DFT results

[r2SCAN] Co2 Fe1 Ni1 (11-20) in R3m, no. 160, 4.9 Å film: density of states within about 0.2 eV of the Fermi level = 0.721 states/eV per atom, spin polarisation near the Fermi level = -51.83 %, largest spin moment on one atom = 3.254 μB
[r2SCAN] Mg1 Sr5 (10-10) in R32, no. 155, 6.0 Å film: density of states within about 0.2 eV of the Fermi level = 1.162 states/eV per atom
[r2SCAN] VWMo2Si8 in Cmm2, (010) surface, 7.8 Å film: density of states within about 0.2 eV of the Fermi level = 0.519 states/eV per atom
[HSE06] Fe1 O2 Pt1 (11-20) in R-3m, no. 166, 8.3 Å film: density of states within about 0.2 eV of the Fermi level = 0.072 states/eV per atom, spin polarisation near the Fermi level = -0.41 %, largest spin moment on one atom = 4.110 μB
[r2SCAN] Ge1 Sb2 Zr6 (10-10) in P-62m, no. 189, 13.0 Å film: density of states within about 0.2 eV of the Fermi level = 0.801 states/eV per atom
[HISS+SOC] IrGe in Pnma, (100) surface, 8.3 Å film: density of states within about 0.2 eV of the Fermi level = 0.369 states/eV per atom
[PBEsol] O1 Pd1 Sc3, (100) slab, about 9 Å thick (on the ordered crystal's own axes): density of states within about 0.2 eV of the Fermi level = 0.945 states/eV per atom
[PBEsol] Al1 La2 Pd6, (10-10) slab, about 10 Å thick (on the ordered crystal's own axes), with Ce for the outermost La (remark: doubtful): density of states within about 0.2 eV of the Fermi level = 1.405 states/eV per atom